Ti-Ni-Ga compound Ti6Ni7Ga16 [Fm-3m] by r²SCAN -> ħΩ_p 2.0 eV, root-mean-square Fermi velocity 0.25 ×10⁶ m/s, spin-summed density of states at the Fermi energy 0.32 per eV per atom, λ 0.33, transport EPC parameter 0.32, phonon energy at which the cumulative transport electron-phonon coupling reaches half its total 11 meV
LaFeCoC2 [I-4m2] by r²SCAN -> plasma frequency along the a axis 3.7 eV, c-axis plasma frequency 4.0 eV